We ran PET-OMat-S (machine-learned potential) on ordered Cd0.6Hg0.4Se0.2Te0.8 [R3m] and found that its ΔE_f is -0.36 eV per atom.
When VCoSi [F-43m] is calculated with LDA, the calculated smallest direct gap is 0.946 eV.
We ran HSE06 on RbAcSe2 [P63/mmc] (on the lattice of RbAcTe2) and found that its calculated smallest direct gap is 3.029 eV.
When Er3InO [Pm-3m] (keeping the Sc3InO lattice) is calculated with mBEEF, the DOS within ~0.2 eV of E_F is 1.297 states/eV per atom, the spin polarisation near the Fermi level is -78.17 % and the max. atomic spin moment m_s is 2.373 Bohr magnetons.
When Ag2AlBSe4 [I-4] is calculated with PBEsol, the shear modulus (VRH average) is 17.69 GPa, the Hill Young's modulus E_H is 49.05 GPa, the stiffness matrix element C11 is 95.87 GPa, the stiffness matrix element C12 is 62.88 GPa, the stiffness matrix element C13 is 61.73 GPa and the stiffness matrix element C33 is 84.98 GPa.
We ran r2SCAN on PtF4 [Fdd2] and found that its static k value is 4.5.
In the lab, CaTiO3 (Pnma) shows a band gap of 3.6 eV (approximate). When cubic CaTiO3 [Pm-3m] is calculated with mBJ, the calculated energy band gap is 2.99 eV.
When BaPdZn2 [R-3m] is calculated with OFR2, the volume per atom is 23.5 Å3/atom.
We ran r2SCAN on LiHTe [Ama2] (remark: without LO-TO splitting) and found that its top zone-centre optical mode is 2089 cm-1.
When MgO2 [Pa-3] (-3% biaxial strain in the (001) plane) is calculated with SevenNet-0 (machine-learned potential), the volume per atom is 9.5 Å3/atom.
We ran HSE06 on VRuF6 [R-3] and found that its ΔE_f is -2.62 eV per atom.
When LiYTe2 [I4_1/amd] is calculated with PBEsol (remark: doubtful), the one-third of the trace of the high-frequency dielectric tensor is 9.586 and the n_∞ (orientational average) is 3.096.